Calculated properties

tetragonal Al2BP2As in I-4m2 (ε = +2% along [100], all other strain components zero) was studied in DFT-HSE06, where its calculated energy band gap equals 1.40 eV.